DFT results

When AlTi4CN2 [No. 194] is calculated with r²SCAN, the Re(ε) at 633 nm is 3.0 and the imaginary dielectric function ε2(633 nm) is 21.

We ran r²SCAN+rVV10 on C13H14BrNO3 [No. 5] and found that its formation energy per atom is -0.22 eV atom⁻¹.